Computed values

PBEsol on HSE06 geometries gives Ta on Hf's site next to interstitial H in HfZrO4 (Pc) (polar orthorhombic phase, Hf and Zr in alternate (001) planes, charge -1, spin 1/2, about C1 symmetry, nucleus: O with 1 Ta at 2.05 Å, 2 Zr at 2.05 to 2.13 Å and 1 H at 2.28 Å, 2.05 Å from the atom with the most spin) an isotropic ¹⁷O hyperfine coupling a of -2.98 MHz, an axial ¹⁷O hyperfine coupling b (A∥ = a + 2b) of -4.77 MHz, a quadrupole coupling eQVzz/h of ¹⁷O of 2.25 MHz and a net spin on the atom (in its Voronoi cell) of 0.052 electrons.

LAK on r2SCAN geometries gives InN in the P63mc structure containing 4.5×10²⁰ selenium impurities per cubic centimeter on 1.39% of the nitrogen lattice positions (periodic neutral impurities, r2SCAN lattice of the undoped host, spin-orbit coupling neglected) (remark: the same calculation in HSE06 missed its lab check) a calculated change in the band gap on doping (between the host-like band edges) of 0.016 eV.

r2SCAN+rVV10//rev-vdW-DF2 gives the decomposition of adsorbed SiH4 to adsorbed SiH3 and adsorbed H on silicon-terminated Mo3Si(110) with 17.7 preadsorbed silicon atoms per square nanometer (simulation cell of 1.35 nm² in the surface plane) (remark: not checked against measurements; the surface itself rearranges; the layer rearranges into a lower form than its reference; the search may have missed a lower arrangement of the layer) a reaction energy (each species adsorbed separately) of -0.82 eV.

PBEsol on HSE06 geometries gives F(O)-Sc(Hf) in monoclinic HfO2 (charge -1, spin 1/2, on the O site with 3 Hf at a mean 2.08 Å, about C1 symmetry, nucleus: F with 1 Sc at 2.19 Å and 2 Hf at 2.19 to 2.23 Å, part of the defect, 2.19 Å from the atom with the most spin) a net spin on the atom (in its Voronoi cell) of 0.009 electrons.

DFT-r2SCAN predicts that vanadium hopping between interstitial positions in HfB2 (P6/mmm) has a magnetic moment of V (in the lowest state) of 0 μB, a relaxation volume (in the lowest state) of 27.5 Å³ and a shortest V-B distance (in the lowest state) of 1.90 Å.

DFT-HSE06 predicts that Ir(Si) in diamond cubic Si (Fd-3m) (total magnetic moment 0 μB for q = +1 and 1 μB for q = 0) (remark: such barriers missed their lab check, and real ones can be far lower) has a Marcus capture barrier (electron capture at charge +1) of 0.25 eV, a classical capture barrier from the configuration-coordinate curves (hole capture at charge 0) of 0.59 eV and a Marcus capture barrier (hole capture at charge 0) of 0.33 eV.

ωB97M-V/SMD//B3LYP-D4 gives Si–H bond scission by HF(aq) in the SiH(GeH3)(OH)–H cluster model of SiGe (1 M etchant, 3 more waters treated explicitly, associative channel) (remark: this method missed its lab check) a Gibbs energy barrier at 25 °C (largest rise from the reactants or any minimum reached first) of 68.1 kJ/mol, a log10 of the Eyring rate per bond in s⁻¹ (25 °C, 1 mol/L of etchant) of 0.9 and a log10 of the second-order Eyring rate constant per bond in L mol⁻¹ s⁻¹ (25 °C, dilute limit) of 0.9.

optB88-vdW on rev-vdW-DF2 geometries predicts that an ordered monolayer of the thiol C10H5F17S (R-SH → RS* + ½ H2, R = 1H,1H,2H,2H-perfluorodecyl) on bare θ-TaN(0001), ending in Ta (Γ = 2.69 molecules nm⁻², 1/cell) (remark: not checked against measurements; the uncoated surface has a lower, rebuilt form) has a reaction energy per molecule (from the uncoated surface and the gas, negative if favourable) of -4.00 eV.

optB86b-vdW on r2SCAN geometries gives V(Ru) (q = 0) in Ru2Al3 (I4/mmm) (remark: not checked against measurements) a formation energy (against bulk Ru) of 2.38 eV.

optB88-vdW//rev-vdW-DF2 predicts that SiI2CH3* dissociation into SiICH3* and I* on the Si-terminated C49-TiSi2(021) surface (a < c < b) (remark: the same calculation in rev-vdW-DF2 missed its lab check; the surface itself rearranges) has an activation barrier from the adsorbed reactant of 0.26 eV.

LAK on r2SCAN geometries gives an In atom (bonded to 5 O; to 6 O without the defect; 2.14 Å from the defect) at an O vacancy (charge +2; the missing O was bonded to 3 In and 1 Ga; nearest metals Ga at 1.8 Å, In at 2.1 Å, In at 2.1 Å, In at 2.6 Å and Ga at 3.8 Å) in amorphous In-Ga-O with In:Ga = 2:1 (remark: such values missed their lab check, which had only other elements; a learned potential made the glass; includes a lasting rearrangement of the glass) a quadrupole coupling C_Q of ¹¹⁵In of -171 MHz.

DFT-r2SCAN gives an In atom (bonded to 6 O at 2.10 to 2.63 Å) in non-crystalline In–Ga–Zn oxide with [In]:[Ga]:[Zn] = 3:2:1 (quenched structure 3, no defects) (remark: such values missed their lab check, which had only other elements; a learned potential made the glass) a quadrupole coupling C_Q of ¹¹⁵In of 265 MHz and a field-gradient asymmetry η of 0.23.

r2SCAN+rVV10 predicts that initially bare W(100), after adsorbing 2.5 F per nm² (0.80 nm² cell) (remark: r2SCAN+rVV10's magnetism here may be an artefact) has a mean Bader charge before the modification (surface W bonded to 1 F of the added atoms) of -0.11 e, a mean Bader charge after the modification (surface W bonded to 1 F of the added atoms) of 0.52 e, a mean length of the intact back bonds to W before the modification (surface W bonded to 1 F of the added atoms) of 2.730 Å and a mean length of the intact back bonds to W after the modification (surface W bonded to 1 F of the added atoms) of 2.784 Å.

rev-vdW-DF2 predicts that an ordered monolayer of the carboxylic acid C9H18O2 (R-COOH → RCOO* + ½ H2, R = octyl) on unmodified rhenium (0001) (Γ = 3.81 molecules nm⁻², 1/cell) (remark: not checked against measurements) has a reaction energy per molecule (from the uncoated surface and the gas, negative if favourable) of -2.05 eV, a reaction energy per area (from the uncoated surface and the gas, negative if favourable) of -7.8 eV/nm² and a work function of the uncoated surface of 5.29 eV.

PBEsol (partly with r2SCAN force constants) + T-matrix and Boltzmann transport gives Ca(C) in 4H-SiC (P63mc) (4H polytype, off-center Ca on the hexagonal C site, charge state +2, free-carrier scattering neglected, defect concentration 1×10²⁰ cm⁻³, directionally averaged) (remark: the same calculation in r2SCAN missed its lab check on dopants that give free carriers; the defect's scattering is probably a little low; may not be converged in the phonon mesh; rough, as its electronic state depends on the k-points) a reduction of the lattice thermal conductivity at 300 K of 68 % and an added thermal resistivity at 300 K of 5.1 m K/kW.

RPBE on r2SCAN geometries gives Zr_W substitutional defect in amorphous Ni55W45 (site average) (remark: not checked against measurements; a learned potential made the glass; only 1 site gave a value) a substitution energy (against bulk Zr and bulk W) of -0.69 eV.